Computed values

Mo₂Ta₂WC₅ (R3m, #160) by GAM (remark: doubtful: it includes the strain energy of another functional's geometry) => E_f 0.41 eV atom⁻¹
La₂AsN (Fd3̄m, #227) by PBEsol => E_f -1.31 eV atom⁻¹
CuSnPbSe₃ (P2₁/m, #11) by PBEsol => E_f -0.35 eV atom⁻¹
CuAg₂SrF₈ (I4̄, #82) by PBEsol => E_f -1.83 eV atom⁻¹
Re3S5Se (P3m1) by SevenNet-l3i5 (machine-learned potential) (remark: doubtful: it includes the strain energy of another functional's geometry) => E_f -0.25 eV atom⁻¹
scheelite scandium orthovanadate by r2SCAN => E_f -3.15 eV atom⁻¹
Zn₃FeLu₄ (P4/mmm, #123) by LDA (remark: doubtful: it includes the strain energy of another functional's geometry) => E_f -0.24 eV atom⁻¹
Ni₃Pt₂CoSi₆ (P4mm, #99) by r2SCAN => E_f -0.43 eV atom⁻¹
In₂AsSb (F4̄3m, #216) by PBEsol => E_f -0.11 eV atom⁻¹
As₂OS₂ (C2/m, #12) by OFR2 (remark: doubtful: it includes the strain energy of another functional's geometry) => E_f -0.43 eV atom⁻¹
SnNiPt₂ (P4/mmm, #123) by r2SCAN => E_f -0.35 eV atom⁻¹
Sn2Ge3Se2Te3 (R-3m) by PET-OMat-S (machine-learned potential) => E_f -0.19 eV atom⁻¹